Computed values

[PBEsol] SnGeO4 (Pmmm): mean atomic volume = 10.9 Å^3/atom
[r2SCAN] RbNaZnS2 (C2/c): ρ_calc = 3.112 g/cm3, mean NN distance = 2.626 Å, unit-cell edge length a = 8.076 Å, unit-cell edge length b = 11.72 Å, lattice parameter c = 6.422 Å, β (conventional cell) = 123.4 deg